Relaxed structures from a DFT study of Sb on As's site at the Ga core of the 30° Shockley partial in GaAs (F-43m)

They can include metastable forms and reference structures, such as a clean host or a free molecule. Learned potentials proposed many of the starting structures, and made any amorphous part.

The defect in the perfect supercell (As287Ga288Sb, charge +2), relaxed in r2SCAN:
576
Lattice="20.8284 -19.6372 0 20.8284 19.6372 0 0 0 16.0337" pbc="T T T"
As 20.831 -17.178 0
Ga 23.145 -16.363 0.001
As 16.2 -13.905 0
As 23.143 -13.907 0
Ga 18.514 -13.09 0.001
Ga 25.456 -13.092 0.001
As 11.571 -10.634 -0.001
As 18.513 -10.634 -0.001
As 25.454 -10.636 0
Ga 13.884 -9.818 0
Ga 20.827 -9.818 0
Ga 27.768 -9.821 0.001
As 13.885 -7.362 -0.001
As 20.826 -7.362 -0.001
As 27.768 -7.363 0
Ga 9.257 -6.545 0
Ga 16.198 -6.546 0
Ga 23.14 -6.545 0
Ga 30.083 -6.549 0.005
As 9.258 -4.089 -0.001
As 16.198 -4.09 -0.001
As 23.138 -4.089 -0.001
As 30.049 -4.088 0.02
As 37.067 -4.088 0.018
Ga 4.632 -3.272 0
Ga 11.571 -3.273 0
Ga 18.511 -3.274 0
Ga 25.45 -3.272 0
As 4.631 -0.816 0
As 11.572 -0.817 -0.001
As 18.514 -0.818 -0.001
As 25.454 -0.816 -0.001
As 32.387 -0.784 0.019
As 39.35 -0.814 0
Ga 0.005 0.002 0.002
Ga 6.944 -0.001 0.001
Ga 13.885 -0.002 0
Ga 20.827 0 0
Ga 27.767 0.002 0.003
Ga 34.716 0.001 0.004
As 6.943 2.455 0
As 13.887 2.455 -0.001
As 20.828 2.456 -0.001
As 27.769 2.458 -0.001
As 34.714 2.459 0
Ga 9.257 3.269 0.001
Ga 16.201 3.269 0
Ga 23.141 3.274 0
Ga 30.082 3.277 -0.001
Ga 37.029 3.276 0.001
As 9.256 5.725 0
As 16.202 5.725 0
As 23.143 5.73 -0.001
As 30.084 5.733 -0.002
Ga 11.571 6.539 0.002
Ga 18.515 6.544 0
Ga 25.456 6.547 0
Ga 32.398 6.547 0
As 11.571 8.995 0
As 18.516 9.001 0
As 25.457 9.003 -0.001
Ga 13.894 9.791 0.014
Ga 20.829 9.819 0
Ga 27.77 9.821 0
As 13.898 12.24 0.018
As 20.831 12.275 0
As 27.772 12.276 -0.001
Ga 23.145 13.092 0.001
As 23.149 15.548 0
Ga 18.544 16.365 0.015
Ga 32.333 -3.229 0.108
Ga 19.672 -16.363 2.004
As 19.671 -13.907 2.004
As 26.614 -13.908 2.004
Ga 15.042 -13.089 2.005
Ga 21.985 -13.091 2.005
As 15.042 -10.633 2.004
As 21.983 -10.635 2.004
As 28.928 -10.636 2.004
Ga 10.413 -9.818 2.004
Ga 17.356 -9.818 2.005
Ga 24.297 -9.819 2.005
As 10.414 -7.362 2.003
As 17.356 -7.362 2.003
As 24.296 -7.363 2.004
As 31.241 -7.365 2.006
Ga 12.728 -6.546 2.004
Ga 19.669 -6.546 2.004
Ga 26.608 -6.547 2.006
Ga 33.553 -6.55 2.006
As 5.789 -4.088 2.004
As 12.729 -4.09 2.003
As 19.668 -4.09 2.003
As 26.592 -4.09 2.011
As 33.556 -4.089 2.037
Ga 8.102 -3.273 2.005
Ga 15.041 -3.274 2.004
Ga 21.981 -3.272 2.004
Ga 28.898 -3.272 2.02
Ga 35.873 -3.269 2.005
As 1.162 -0.815 2.005
As 8.102 -0.817 2.004
As 15.043 -0.817 2.003
As 21.983 -0.816 2.003
As 28.923 -0.813 2.007
As 35.874 -0.814 2.006
Ga 3.475 0.001 2.005
Ga 10.415 -0.002 2.005
Ga 17.356 -0.002 2.004
Ga 24.296 0.001 2.004
Ga 31.231 0.025 2.018
Ga 38.189 0.001 2.004
As 3.474 2.457 2.004
As 10.415 2.454 2.004
As 17.358 2.454 2.003
As 24.299 2.457 2.003
As 31.236 2.475 2.01
As 38.186 2.458 2.004
Ga 5.787 3.273 2.005
Ga 12.729 3.269 2.005
Ga 19.671 3.272 2.004
Ga 26.611 3.275 2.004
Ga 33.556 3.277 2.005
As 12.73 5.725 2.005
As 19.672 5.728 2.004
As 26.613 5.731 2.003
As 33.557 5.733 2.004
Ga 8.1 6.544 2.005
Ga 15.046 6.532 2.01
Ga 21.985 6.546 2.004
Ga 28.926 6.549 2.004
As 15.051 8.985 2.014
As 21.987 9.002 2.003
As 28.928 9.005 2.003
Ga 10.414 9.814 2.005
Ga 17.36 9.816 2.006
Ga 24.3 9.819 2.004
As 17.36 12.273 2.005
As 24.302 12.275 2.004
Ga 19.675 13.09 2.006
Ga 26.615 13.093 2.004
As 19.692 15.547 2.014
Ga 22 16.366 2.01
As 20.829 -17.18 4.008
Ga 23.143 -16.364 4.009
As 16.199 -13.907 4.008
As 23.143 -13.908 4.008
Ga 18.513 -13.091 4.009
Ga 25.456 -13.091 4.009
As 11.571 -10.633 4.008
As 18.512 -10.635 4.008
As 25.456 -10.635 4.008
Ga 13.884 -9.817 4.009
Ga 20.826 -9.819 4.009
Ga 27.77 -9.819 4.009
As 13.885 -7.362 4.008
As 20.825 -7.363 4.008
As 27.769 -7.362 4.008
Ga 9.257 -6.545 4.008
Ga 16.198 -6.546 4.008
Ga 23.138 -6.546 4.009
Ga 30.082 -6.544 4.011
As 9.26 -4.089 4.007
As 16.198 -4.09 4.007
As 23.131 -4.09 4.01
As 30.08 -4.087 4.01
As 37.032 -4.089 4.008
Ga 4.635 -3.272 4.011
Ga 11.572 -3.273 4.008
Ga 18.51 -3.274 4.007
Ga 25.441 -3.271 4.014
Ga 32.396 -3.271 4.027
As 4.632 -0.816 4.008
As 11.573 -0.817 4.008
As 18.513 -0.818 4.007
As 25.451 -0.815 4.009
As 32.396 -0.813 4.009
As 39.345 -0.816 4.008
Ga 0.002 0.001 4.009
Ga 6.945 0.001 4.009
Ga 13.886 -0.002 4.009
Ga 20.826 0 4.008
Ga 27.764 0.003 4.01
Ga 34.711 0.001 4.01
As 6.944 2.457 4.008
As 13.887 2.454 4.008
As 20.828 2.456 4.007
As 27.768 2.46 4.009
As 34.713 2.458 4.008
Ga 9.258 3.272 4.009
Ga 16.202 3.267 4.01
Ga 23.141 3.274 4.008
Ga 30.078 3.285 4.014
Ga 37.027 3.273 4.009
As 9.258 5.729 4.008
As 16.204 5.721 4.012
As 23.143 5.73 4.007
As 30.082 5.738 4.01
Ga 11.572 6.543 4.009
Ga 18.515 6.544 4.009
Ga 25.456 6.548 4.008
Ga 32.398 6.548 4.009
As 11.572 9 4.008
As 18.517 9 4.009
As 25.458 9.003 4.007
Ga 13.887 9.815 4.01
Ga 20.831 9.818 4.01
Ga 27.77 9.822 4.007
As 13.887 12.272 4.008
As 20.832 12.274 4.009
As 27.772 12.277 4.007
Ga 16.201 13.091 4.009
Ga 23.145 13.092 4.009
As 23.153 15.548 4.012
Ga 18.519 16.365 4.01
Ga 19.671 -16.364 6.013
As 19.671 -13.908 6.012
As 26.614 -13.908 6.012
Ga 15.041 -13.091 6.013
Ga 21.985 -13.091 6.013
As 15.041 -10.635 6.012
As 21.984 -10.635 6.012
As 28.928 -10.635 6.012
Ga 10.413 -9.817 6.013
Ga 17.355 -9.819 6.013
Ga 24.298 -9.819 6.013
As 10.415 -7.361 6.012
As 17.355 -7.363 6.012
As 24.297 -7.362 6.012
As 31.242 -7.362 6.012
Ga 12.728 -6.545 6.013
Ga 19.668 -6.546 6.013
Ga 26.61 -6.545 6.013
Ga 33.557 -6.549 6.013
As 5.793 -4.089 6.012
As 12.729 -4.089 6.012
As 19.663 -4.09 6.012
As 26.607 -4.088 6.012
As 33.56 -4.091 6.012
Ga 8.105 -3.272 6.013
Ga 15.042 -3.274 6.013
Ga 21.974 -3.272 6.013
Ga 28.92 -3.272 6.013
Ga 35.874 -3.273 6.013
As 1.16 -0.816 6.012
As 8.103 -0.816 6.012
As 15.043 -0.818 6.012
As 21.982 -0.816 6.012
As 28.925 -0.815 6.012
As 35.871 -0.816 6.012
Ga 3.474 0.001 6.013
Ga 10.416 0 6.013
Ga 17.357 -0.004 6.013
Ga 24.294 0.003 6.013
Ga 31.238 0.005 6.012
Ga 38.186 0 6.013
As 3.473 2.457 6.012
As 10.416 2.456 6.012
As 17.36 2.451 6.012
As 24.297 2.458 6.012
As 31.239 2.462 6.011
As 38.185 2.457 6.012
Ga 5.786 3.273 6.013
Ga 12.729 3.271 6.013
Ga 19.672 3.272 6.013
Ga 26.609 3.277 6.013
Ga 33.554 3.275 6.013
As 12.73 5.727 6.012
As 19.674 5.728 6.012
As 26.612 5.732 6.012
As 33.556 5.731 6.012
Ga 8.1 6.545 6.013
Ga 15.044 6.542 6.013
Ga 21.986 6.545 6.013
Ga 28.924 6.555 6.012
As 15.045 8.999 6.012
As 21.988 9.001 6.012
As 28.927 9.009 6.012
Ga 10.414 9.818 6.013
Ga 17.358 9.818 6.013
Ga 24.301 9.819 6.013
As 17.359 12.274 6.012
As 24.303 12.275 6.012
Ga 19.673 13.091 6.013
Ga 26.616 13.092 6.013
As 19.676 15.548 6.012
Ga 21.99 16.365 6.013
As 20.829 -17.18 8.016
Ga 23.143 -16.364 8.017
As 16.199 -13.907 8.016
As 23.143 -13.908 8.016
Ga 18.513 -13.091 8.017
Ga 25.456 -13.091 8.017
As 11.571 -10.633 8.016
As 18.512 -10.635 8.016
As 25.456 -10.635 8.016
Ga 13.884 -9.817 8.017
Ga 20.826 -9.819 8.017
Ga 27.77 -9.819 8.017
As 13.885 -7.362 8.016
As 20.825 -7.363 8.016
As 27.769 -7.362 8.016
Ga 9.257 -6.545 8.017
Ga 16.198 -6.546 8.017
Ga 23.138 -6.546 8.016
Ga 30.082 -6.544 8.015
As 9.26 -4.089 8.017
As 16.198 -4.09 8.017
As 23.131 -4.09 8.013
As 30.08 -4.087 8.014
As 37.032 -4.089 8.017
Ga 4.635 -3.271 8.015
Ga 11.572 -3.273 8.017
Ga 18.51 -3.274 8.018
Ga 25.441 -3.271 8.011
Ga 32.396 -3.271 7.999
As 4.632 -0.816 8.016
As 11.573 -0.817 8.016
As 18.513 -0.818 8.017
As 25.451 -0.815 8.014
As 32.396 -0.813 8.014
As 39.345 -0.816 8.016
Ga 0.002 0.001 8.017
Ga 6.945 0.001 8.017
Ga 13.886 -0.002 8.017
Ga 20.826 0 8.017
Ga 27.764 0.003 8.015
Ga 34.711 0.001 8.015
As 6.945 2.457 8.016
As 13.887 2.454 8.016
As 20.828 2.456 8.017
As 27.768 2.46 8.014
As 34.713 2.458 8.015
Ga 9.258 3.272 8.017
Ga 16.201 3.267 8.015
Ga 23.141 3.274 8.018
Ga 30.078 3.285 8.011
Ga 37.027 3.273 8.017
As 9.258 5.729 8.016
As 16.204 5.722 8.013
As 23.143 5.73 8.017
As 30.082 5.739 8.013
Ga 11.572 6.543 8.017
Ga 18.516 6.544 8.017
Ga 25.456 6.547 8.017
Ga 32.398 6.549 8.016
As 11.572 9.001 8.016
As 18.517 9.001 8.015
As 25.458 9.003 8.017
Ga 13.887 9.815 8.016
Ga 20.831 9.818 8.016
Ga 27.77 9.822 8.018
As 13.887 12.272 8.017
As 20.832 12.274 8.015
As 27.772 12.277 8.017
Ga 16.201 13.091 8.017
Ga 23.145 13.092 8.017
As 23.153 15.548 8.012
Ga 18.519 16.365 8.016
Ga 19.672 -16.363 10.021
As 19.671 -13.907 10.02
As 26.614 -13.908 10.02
Ga 15.042 -13.089 10.02
Ga 21.985 -13.091 10.021
As 15.042 -10.633 10.02
As 21.983 -10.635 10.02
As 28.928 -10.636 10.02
Ga 10.413 -9.818 10.021
Ga 17.356 -9.818 10.021
Ga 24.297 -9.819 10.021
As 10.414 -7.362 10.021
As 17.356 -7.362 10.02
As 24.296 -7.363 10.02
As 31.241 -7.365 10.018
Ga 12.728 -6.546 10.021
Ga 19.669 -6.546 10.021
Ga 26.609 -6.547 10.02
Ga 33.553 -6.549 10.02
As 5.789 -4.088 10.02
As 12.729 -4.09 10.021
As 19.668 -4.09 10.021
As 26.592 -4.09 10.012
As 33.556 -4.088 9.987
Ga 8.102 -3.273 10.021
Ga 15.041 -3.274 10.022
Ga 21.981 -3.272 10.021
Ga 28.898 -3.272 10.006
Ga 35.873 -3.269 10.02
As 1.162 -0.815 10.019
As 8.102 -0.817 10.02
As 15.043 -0.817 10.021
As 21.983 -0.816 10.02
As 28.923 -0.813 10.016
As 35.873 -0.814 10.018
Ga 3.475 0.002 10.021
Ga 10.415 -0.001 10.021
Ga 17.356 -0.002 10.021
Ga 24.296 0.001 10.021
Ga 31.23 0.025 10.006
Ga 38.189 0.001 10.021
As 3.474 2.458 10.02
As 10.415 2.455 10.02
As 17.358 2.454 10.02
As 24.299 2.457 10.02
As 31.236 2.476 10.012
As 38.186 2.458 10.02
Ga 5.787 3.273 10.021
Ga 12.729 3.269 10.021
Ga 19.671 3.272 10.021
Ga 26.612 3.275 10.021
Ga 33.556 3.277 10.02
As 12.73 5.725 10.019
As 19.672 5.729 10.02
As 26.613 5.731 10.021
As 33.557 5.733 10.02
Ga 8.1 6.544 10.021
Ga 15.046 6.533 10.017
Ga 21.985 6.546 10.021
Ga 28.926 6.549 10.021
As 15.051 8.986 10.011
As 21.987 9.002 10.021
As 28.928 9.005 10.021
Ga 10.414 9.814 10.021
Ga 17.36 9.816 10.02
Ga 24.3 9.82 10.021
As 17.36 12.274 10.02
As 24.302 12.275 10.02
Ga 19.675 13.09 10.02
Ga 26.615 13.093 10.021
As 19.692 15.547 10.01
Ga 22 16.366 10.016
Ga 32.333 -3.228 11.918
As 20.832 -17.178 12.024
Ga 23.145 -16.363 12.025
As 16.2 -13.905 12.024
As 23.143 -13.907 12.024
Ga 18.514 -13.09 12.025
Ga 25.456 -13.092 12.025
As 11.571 -10.634 12.025
As 18.513 -10.634 12.024
As 25.455 -10.635 12.024
Ga 13.884 -9.818 12.025
Ga 20.827 -9.818 12.025
Ga 27.768 -9.821 12.024
As 13.885 -7.362 12.025
As 20.827 -7.362 12.024
As 27.768 -7.363 12.024
Ga 9.257 -6.545 12.025
Ga 16.198 -6.546 12.025
Ga 23.14 -6.545 12.025
Ga 30.084 -6.549 12.021
As 9.258 -4.089 12.025
As 16.198 -4.09 12.025
As 23.138 -4.089 12.025
As 30.049 -4.088 12.004
As 37.067 -4.088 12.006
Ga 4.632 -3.272 12.025
Ga 11.571 -3.273 12.025
Ga 18.511 -3.274 12.025
Ga 25.45 -3.272 12.025
As 4.631 -0.816 12.024
As 11.572 -0.817 12.025
As 18.514 -0.818 12.025
As 25.454 -0.816 12.024
As 32.387 -0.783 12.004
As 39.35 -0.814 12.024
Ga 0.006 0.003 12.024
Ga 6.944 -0.001 12.025
Ga 13.885 -0.001 12.025
Ga 20.827 0 12.025
Ga 27.767 0.002 12.022
Ga 34.716 0.001 12.021
As 6.943 2.455 12.024
As 13.887 2.455 12.025
As 20.828 2.456 12.025
As 27.769 2.458 12.024
As 34.714 2.459 12.024
Ga 9.257 3.27 12.025
Ga 16.201 3.269 12.025
Ga 23.141 3.274 12.025
Ga 30.082 3.277 12.025
Ga 37.029 3.276 12.024
As 9.256 5.726 12.024
As 16.202 5.725 12.024
As 23.143 5.73 12.025
As 30.084 5.733 12.025
Ga 11.571 6.539 12.024
Ga 18.515 6.544 12.025
Ga 25.456 6.547 12.025
Ga 32.398 6.547 12.025
As 11.571 8.995 12.024
As 18.516 9.001 12.024
As 25.457 9.003 12.025
Ga 13.894 9.792 12.012
Ga 20.829 9.819 12.026
Ga 27.77 9.821 12.025
As 13.898 12.241 12.007
As 20.831 12.275 12.024
As 27.772 12.277 12.025
Ga 16.205 13.088 12.028
Ga 23.145 13.092 12.025
As 23.149 15.548 12.024
Ga 18.544 16.365 12.011
Ga 19.68 -16.354 14.03
As 19.675 -13.9 14.029
As 26.609 -13.914 14.029
Ga 15.042 -13.091 14.029
Ga 21.988 -13.087 14.03
As 28.915 -10.651 14.029
As 15.042 -10.634 14.029
As 21.986 -10.632 14.029
Ga 10.413 -9.818 14.03
Ga 17.356 -9.818 14.029
Ga 24.299 -9.817 14.03
As 10.414 -7.362 14.029
As 17.356 -7.362 14.029
As 24.298 -7.361 14.029
As 31.22 -7.397 14.029
Ga 33.556 -6.683 14.031
Ga 12.727 -6.546 14.03
Ga 19.669 -6.546 14.03
Ga 26.612 -6.545 14.03
As 5.789 -4.089 14.029
As 12.728 -4.09 14.029
As 19.668 -4.09 14.029
As 26.61 -4.088 14.029
Sb 33.558 -4.089 14.029
Ga 8.102 -3.273 14.03
Ga 15.041 -3.274 14.03
Ga 21.981 -3.273 14.03
Ga 28.923 -3.268 14.03
Ga 36 -3.229 14.03
As 1.16 -0.816 14.029
As 8.101 -0.817 14.029
As 15.043 -0.817 14.029
As 21.984 -0.816 14.029
As 28.923 -0.813 14.028
As 35.897 -0.784 14.028
Ga 3.473 -0.001 14.03
Ga 10.415 -0.001 14.03
Ga 17.356 -0.002 14.03
Ga 24.297 0.001 14.029
Ga 31.236 0.001 14.029
Ga 38.205 0.024 14.03
As 3.471 2.455 14.029
As 10.415 2.455 14.029
As 17.358 2.454 14.029
As 24.299 2.457 14.029
As 31.241 2.459 14.028
As 38.196 2.475 14.029
Ga 5.784 3.268 14.03
Ga 12.729 3.27 14.03
Ga 19.671 3.272 14.03
Ga 26.612 3.274 14.029
Ga 33.556 3.274 14.029
As 12.729 5.726 14.029
As 19.672 5.728 14.029
As 26.613 5.73 14.029
As 33.556 5.73 14.029
Ga 8.093 6.533 14.03
Ga 15.044 6.539 14.03
Ga 21.985 6.546 14.03
Ga 28.926 6.549 14.029
As 15.045 8.995 14.029
As 21.987 9.002 14.029
As 28.928 9.005 14.029
Ga 10.397 9.791 14.03
Ga 17.358 9.814 14.03
Ga 24.3 9.82 14.03
As 17.362 12.272 14.029
As 24.301 12.276 14.029
Ga 19.676 13.093 14.03
Ga 26.614 13.093 14.03
As 19.68 15.549 14.029
Ga 21.992 16.365 14.03
Ga 16.205 13.088 16.032
